amorphous In-Zn-O with In:Zn = 1:3, O atom (neighbours Zn at 2.04 Å (which has 4 O), Zn at 2.12 Å (5 O), In at 2.14 Å (6 O), In at 2.17 Å (5 O)), defect-free, quenched sample 5, 1 eV broadening, energy scale calibrated to ZnO's measured peak; r2SCAN with half a core hole (remark: not checked against measurements; a learned potential made the glass); cross section at the 1st of 3 maxima in the O K-edge NEXAFS spectrum 1.18 Mb; cross section at the 2nd of 3 maxima in the O K-edge NEXAFS 0.94 Mb; O K-edge XAS peak height (absolute cross section, 3rd of 3 peaks) 0.96 Mb
an extra Rh atom in amorphous Sc2O3, charge +2, Fermi level at mid-gap, mean over cells' lowest sites; HSE06 on r2SCAN geometries (remark: not checked against measurements; a learned potential made the glass); solution energy relative to a free Rh atom -2.69 eV
thermal ALD of W on the W(110) surface from alternating pulses of WF6 and 1,3-cyclohexadiene (CHD), doses: 10 Pa for 2 s then 100 Pa for 10 s, with 5 s purges, chd: 1,3-cyclohexadiene; a mean-field microkinetic model on r2SCAN+rVV10//rev-vdW-DF2 (worse than guessing on published processes) (remark: this model missed its lab check; no growth of W, with solid C favoured; that may be false, as this functional puts deposition too far uphill); net growth per cycle (GPC) of W at 300 °C 0.00 atoms/nm²; net growth per cycle (GPC) of W at 400 °C 0.00 atoms/nm²
hydrogen interstitial (H_i) in amorphous In-Ge oxide with In:Ge = 5:1, Fermi level at the conduction band minimum, against ½H2; DD-PBE0 (remark: a learned potential made the glass; not checked against measurements); standard deviation of the formation energy over sites, charge state +1 0.30 eV; standard deviation of the formation energy over sites in charge state -1 (only hydride configurations counted for charge -1) 0.25 eV
amorphous In-Zn oxide (In:Zn = 5:1), O atom (neighbours In at 2.08 Å (which has 5 O), In at 2.14 Å (5 O), In at 2.20 Å (6 O), Zn at 2.28 Å (5 O); 3.66 Å from the defect) at an O vacancy holding two H (charge 0; as two H on metals; the missing O was bonded to 3 In; nearest metals In at 1.8 Å, In at 2.2 Å, In at 2.3 Å, In at 3.1 Å and In at 3.3 Å); r2SCAN ΔSCF (remark: not checked against measurements; a learned potential made the glass; includes a lasting rearrangement of the glass); O 1s BE shift vs. mean O BE of the defect-free film -0.30 eV
short-circuited stack of SrO-terminated SrRuO3(001) bottom electrode, tetragonal P4mm PbTiO3 (001) film and Au(001) top electrode, 17 cation planes thick, ending in TiO2, cubic perovskite SrRuO3 and fcc Au strained to fit the film, abrupt single-domain model, polarized away from the top interface, planes counted from the interface that the polarization points away from; r2SCAN+rVV10 (remark: not checked against measurements; the top electrode is strained by up to 5.7%); polar cation–anion offset (out of plane, cation plane no. 1) 0.25 Å; polar cation–anion offset (out of plane, cation plane no. 2) 0.23 Å; polar cation–anion offset (out of plane, cation plane no. 3) 0.25 Å; polar cation–anion offset (out of plane, cation plane no. 4) 0.28 Å; polar cation–anion offset (out of plane, cation plane no. 5) 0.23 Å; polar cation–anion offset (out of plane, cation plane no. 6) 0.28 Å
Ni3Si (trinickel silicide) (Pm-3m, No. 221), interstitial In (In(i)); r²SCAN (remark: not checked against measurements; a lower, disordered structure isn't counted; it pushes an atom of Ni off its site); heat of solution of In from bulk indium 5.20 eV
gas-phase amidinate-transfer reaction Cu(iPr-amd) + Al(C2H5)3 → Cu(C2H5) + Al(iPr-amd)(C2H5)2, iPr-amd: N,N'-diisopropylacetamidinate; PBE0-D3(BJ)//ωB97X-D3(BJ) (remark: not checked against measurements); 298 K reaction enthalpy -136.7 kJ mol⁻¹